Computed values

| Formula | Symmetry | Theory | Remark | Result |
|---|---|---|---|---|
| barium hafnium tin oxide Ba₆HfSn₃O₁₄ | #38 | PBEsol | - | electron effective mass 0.45 electron masses |
| sodium beryllium tin phosphide Na₂BeSnP₂ | #156 | SevenNet-l3i5 (machine-learned potential) | - | bulk modulus 42 GPa |
| W₂MnPtNi₂ intermetallic | #99 | PBEsol | not the ground state | magnetic moment 0.39 μB per atom |
| InB₄P₃As₂ | #160 | vdW-DF2 | - | formation energy -0.01 eV per atom |